DFT results

At the PBEsol level, Ir7Ni in Fm-3m (+1.5% uniaxial strain along [110]) shows a net magnetization of 0.25 Bohr magnetons per atom.
According to LDA, NaLiZnO₂ in P3m1 (-1.2% strain applied along the [0001] axis) has a volume per atom of 10.2 Å³/atom.
At the HSE12 level, Lu₃ScGe₄ in Cm (-1% isotropic strain within the (010) plane) (remark: doubtful: the average over energy may be far from the value at the Fermi level itself, and can even change the other way) shows a D(E) averaged from about 0.2 eV below to about 0.2 eV above EF of 0.345 states/eV per atom.
At the PET-OMat-S (machine-learned potential) level, HfSb in P63/mmc shows a volume per atom of 24.7 Å³/atom.